Computed values

At the GGA-PBEsol level, the (11-20) facet of ferroelectric lithium niobate in R3c (7.7 Å thick) shows an ionization potential (IP) of 7.2 eV. According to HSE03, the (001) facet of NaMgAs in P4/nmm (21.6 Å thick) has an ionization potential (IP) of 3.3 eV. According to PW91, a nanosheet of ZrSeTe in R3m (thickness of 2 layers) has an ionization potential (IP) of 5.6 eV. According to PBE+rVV10L, the (001) facet of pyrite-type CdS2 (6.3 Å thick) has an ionization potential (IP) of 5.1 eV. According to GGA-PBEsol, the (100) facet of AlNO4 in P2_1 (11.6 Å thick) has an ionization potential (IP) of 7.4 eV. According to r2SCAN meta-GGA, the (11-20) surface of Ca2SeTe in R3m (9.5 Å film) has an ionization potential (IP) of 5.4 eV. According to HSE06@PBE, the (100) facet of SnSiO4 in Pmn2_1 (8.9 Å thick) has an ionization potential (IP) of 7.8 eV. At the GGA-PBEsol level, the (11-20) facet of InAlO3 in R3c (10.3 Å thick) shows an ionization potential (IP) of 6.7 eV. At the r2SCAN+rVV10 level, a nanosheet of monoclinic indium monoselenide in C2/m (thickness of 3 layers) shows an ionization potential (IP) of 5.7 eV. According to GGA-PBEsol, the (001) facet of alpha-sodium metavanadate (5.5 Å thick) has an ionization potential (IP) of 7.3 eV. According to HSE06 hybrid DFT, a sheet of 1T-HfS2 in P-3m1 (1 layer) has an ionization potential (IP) of 6.9 eV. At the r2SCAN meta-GGA level, the (100) facet of In3Ga2P5 in I-4m2 (8.2 Å thick) shows an ionization potential (IP) of 5.4 eV. At the GGA-PBEsol level, the (10-10) surface of PbCdTe2 in R-3m (5.2 Å film) shows an ionization potential (IP) of 4.6 eV. At the r2SCAN meta-GGA level, the (11-20) facet of GaAlBi2 in P3m1 (6.7 Å thick) shows an ionization potential (IP) of 4.7 eV. At the PBE+D4 level, the (110) facet of GaB2As3 in Cmc2_1 (16.1 Å thick) shows an ionization potential (IP) of 4.6 eV. According to PW91, the (001) facet of MgO (magnesium oxide) in Fm-3m (12.8 Å thick) has an ionization potential (IP) of 5.3 eV. As measured, MgO (Fm-3m) has an ionisation energy of 6.7 eV (MIES).